Computed values

W on the Co site at the CSL interface between Si-terminated CoSi<sub>2</sub>(111) and N-terminated TaN(0001) in the WC structure, A = 0.86 nm² per solute, coincidence lattice of 7:12 surface meshes, azimuthal rotation 10.9°, TaN strained by -2.2% and -2.2%
functional: r2SCAN meta-GGA
remark: not checked against measurements; an idealized interface, with no sites tried inside the TaN; a lower structure may exist; the clean interface may be only metastable; the conductor would break within itself first; the fracture surfaces are metastable
free-surface segregation energy from its most stable form, off the lattice sites beside an empty Co site, in bulk CoSi2 (negative if bound) (solute on the CoSi2 fracture surface): -0.83 eV